| Compound | Symmetry | Theory | Result |
|---|---|---|---|
| Y6RhTe5 | C2/m | r2SCAN+rVV10 | ρ_calc 6.10 g/cm³; energy relative to the most stable decomposition products -27 meV per atom; E_coh per atom 5.19 eV per atom; DOS at the Fermi level 0.47 per eV per atom |
| RbCa2Au4 | Immm | r²SCAN | ρ_calc 8.52 g/cm³; E_coh per atom 3.28 eV per atom; DOS at the Fermi level 0.29 per eV per atom |